Simulation summary

Pt9In2Bi (#123) by DFT-r2SCAN => field gradient Vzz (In) -0.47 ×10²¹ V/m², field gradient's asymmetry (In) 0.00, quadrupole coupling size (In) 8.70 MHz, highest NQR line (In) 1.45 MHz, field gradient Vzz (Bi) 7.08 ×10²¹ V/m², field gradient's asymmetry (Bi) 0.00
LaNi2Al2 (#70) by DFT-r2SCAN => states at the Fermi level per eV per atom of its element (La 5d) 0.88, states at the Fermi level per eV per atom of its element (La 4f) 0.075, states at the Fermi level per eV per atom of its element (Ni 3d) 0.51, states at the Fermi level per eV per atom of its element (Al 3p) 0.44
Mg9GaSn2 (#123) by DFT-r2SCAN => mean Bader charge (Mg) 1.19 e, mean Bader charge (Ga) -3.77 e, mean Bader charge (Sn) -3.49 e
La6SeCl8 (#148) by r²SCAN+rVV10 => wavelength (dip in reflectance) 620 nm, reflectance (dip in reflectance) 36 %
CaY5Rh6 (#71) by DFT-r2SCAN => interband ε2 (0.5 eV) 61, interband ε2 (0.75 eV) 37, interband ε2 (1 eV) 33, interband ε2 (1.25 eV) 18, interband ε2 (1.5 eV) 13, interband ε2 (2 eV) 8.4
Zr3Co2Si7 (P2/m) by DFT-r2SCAN => electrons per atom (filled shells, Zr 4d) 3.3, band centre from the Fermi level (filled shells, Zr 4d) -3.17 eV, electrons per atom (filled shells, Co 3d) 8.1, band centre from the Fermi level (filled shells, Co 3d) -2.78 eV, electrons per atom (filled shells, Si 3p) 2.8, band centre from the Fermi level (filled shells, Si 3p) -4.63 eV
Y5Pd2In (#140) by DFT-r2SCAN => field gradient Vzz (Pd) -6.24 ×10²¹ V/m², field gradient's asymmetry (Pd) 0.08, quadrupole coupling size (Pd) 99.6 MHz, highest NQR line (Pd) 29.8 MHz, field gradient Vzz (In) -3.98 ×10²¹ V/m², field gradient's asymmetry (In) 0.00
ZrAu6Zn5 (#65) by DFT-r2SCAN => field gradient Vzz (Zr) -2.20 ×10²¹ V/m², field gradient's asymmetry (Zr) 0.34, quadrupole coupling size (Zr) 9.38 MHz, highest NQR line (Zr) 2.75 MHz
ScHf2Ni2 (#127) by DFT-r2SCAN => resistivity times mean free path along worst axis 18.5 ×10⁻¹⁶ Ω m²
SrCa2SnS4 (#10) by r²SCAN+rVV10 => distance to the next valence band 1.35 eV
DyNi12B6 (#166) by DFT-r2SCAN => unscreened plasma energy of free electrons 3.35 eV, least unscreened plasma energy over polarisations 3.24 eV, lowest plasmon 13.47 eV, plasmonic quality −ε1/ε2 at 633 nm 0.32, sunlight absorbed by an opaque piece 40 %, daylight through a 10 nm film 29 %
Co2MnNb4Se12 (#12) by r²SCAN+rVV10 => mean Bader charge (Co) 0.26 e, mean Bader charge (Mn) 0.87 e, mean Bader charge (Nb) 1.58 e, mean Bader charge (Se) -0.64 e
LaNbVO6 (#5) by DFT-HSE06 => sizes of the largest moments within atomic spheres (V) 0.78 μB
Zr2IrCu (#26) by DFT-r2SCAN => mean Bader basin volume (Zr) 14.4 Å³, mean Bader basin volume (Ir) 25.4 Å³, mean Bader basin volume (Cu) 18.3 Å³
Cs4Ce3YS8 (#166) by r²SCAN+rVV10 => nearest neighbours (Y–S) 2.80 Å, nearest neighbours (Ce–S) 2.86 Å, nearest neighbours (Cs–S) 3.48 Å
In6SnBi (P4/mmm) by DFT-r2SCAN => mean Bader basin volume (In) 26.2 Å³, mean Bader basin volume (Sn) 29.1 Å³, mean Bader basin volume (Bi) 32.5 Å³
SrIn6Sn4 (#187) by DFT-r2SCAN => states at Fermi level with spin-orbit coupling 0.49 per eV per atom
Ta2Pd3Pt2 (#12) by DFT-r2SCAN (remark: metallic, and in good metals electrons carry most of the heat) => bulk over shear modulus 2.73, longitudinal sound speed 4.76 km/s, transverse sound speed 2.36 km/s, mean sound speed 2.65 km/s, Debye temperature 316 K, minimum lattice thermal conductivity 0.85 W/(m K)
Cs2TcCl2F4 (#12) by r²SCAN+rVV10 => electron density of states mass 32 m_e, effective density of conduction states at 300 K 4.6e+21 per cm³, distance to the next conduction band of its spin 0.00 eV, hole density of states mass 28 m_e, effective density of valence states at 300 K 3.7e+21 per cm³, distance to the next valence band of its spin 0.13 eV
CdZnTe2 (Cm) by r²SCAN+rVV10 shifted to the HSE06 gap => refractive index at long wavelengths 2.69, electronic permittivity 7.23, refractive index at 589 nm 3.03, birefringence at long wavelengths 0.027, birefringence at 589 nm 0.065, onset of direct absorption at 1 per μm 1.93 eV
Pt6InSn (#123) by DFT-r2SCAN => electrons per atom (filled shells, Sn 5s) 1.4, band centre from the Fermi level (filled shells, Sn 5s) -7.87 eV, electrons per atom (filled shells, Sn 5p) 2.5, band centre from the Fermi level (filled shells, Sn 5p) -5.20 eV
Y2Ir2Zn (#15) by DFT-r2SCAN => interband ε2 (3 eV) 15, interband ε2 (5 eV) 7.3
TaNi2Pt8 (#12) by DFT-r2SCAN => magnetisation 0.20 T, spin polarisation at Fermi level -25 %
Mg2NiIn (#123) by DFT-r2SCAN => states at the Fermi level per eV per atom of its element (Ni 3d) 0.49, states at the Fermi level per eV per atom of its element (In 5s) 0.081, states at the Fermi level per eV per atom of its element (In 5p) 0.40
LiLuCu2F8 (#97) by DFT-r2SCAN => energy above hull 31 meV/atom, cohesive energy 4.62 eV/atom, density 5.59 g/cm³
MnRuSn4 (#140) by DFT-r2SCAN => largest spin moment within a sphere 4.03 μB, mean spin splitting in the top 1 eV of filled states 0.079 eV, mean spin splitting in the bottom 1 eV of empty states 0.063 eV, largest spin polarisation of a current 0.0 %, best other order less best altermagnet 30 meV per magnetic atom
Ba3Fe(BO3)3 (#148) by r²SCAN+U shifted to the HSE06 gap => refractive index at 589 nm (across c) 1.85, refractive index at 589 nm (along c) 1.88
CsK2Bi2Br9 (#150) by r²SCAN+rVV10 shifted to the HSE06 gap => onset of direct absorption at 1 per μm 3.18 eV, calculated onset above band gap 0.05 eV, onset of direct absorption at 10 per μm 3.48 eV, direct absorption at 589 nm 0.00 per μm, efficiency of an ideal solar cell 0.5 μm thick by direct absorption 2.8 %
Mg3WPd12 (P4/mmm) by DFT-r2SCAN => absorption of a small sphere in water (400 to 700 nm) 13 μm²/μm³, absorption of a small sphere in water (700 to 1350 nm) 3.6 μm²/μm³
CsSrRhF6 (#74) by DFT-r2SCAN => electron density of states mass 3.1 m_e, effective density of conduction states at 300 K 1.4e+20 per cm³, distance to the next conduction band 1.21 eV, hole density of states mass 36 m_e, effective density of valence states at 300 K 5.5e+21 per cm³, distance to the next valence band 0.00 eV
MgMnV2O6 (#8) by r²SCAN+U => energy of formation -2.5 eV per atom
ZrIrSn (#216) by DFT-r2SCAN => interband ε2 (3 eV) 26, interband ε2 (5 eV) 19